Computed values

* orthorhombic ZnGa₂GeN₄ (space group No. 31), element: N: r2SCAN, with a core hole average N 1s binding energy (core-hole method) 395.78 eV, ΔEB of N 1s (max − min over sites) 0.04 eV